formula & space group & theory & remark & enthalpy of mixing ΔH_mix from the I4/mcm end members Zr2Ni and Zr2Fe [meV atom⁻¹] \\
\hline
NiFeZr4 & I422 & LAK & doubtful: it includes the strain energy of another functional's geometry & 5.345 \\